Simulation summary

| Crystal | Symmetry | Theory | Electronic DOS in a window of about ±0.2 eV centered on the Fermi energy [states/eV per atom] | Isotropically averaged Drude plasma energy [eV] | Free-carrier plasma energy in the ab plane [eV] | Drude ħω_p (c-axis component) [eV] | Directionally averaged resistivity–mean free path product [10⁻¹⁶ Ω m²] | in-plane ρλ product [10⁻¹⁶ Ω m²] |
|---|---|---|---|---|---|---|---|---|
| SrAu5 | P6/mmm | DFT-PBEsol | 0.335 | 5.899 | 4.736 | 7.716 | 13.81 | 19.83 |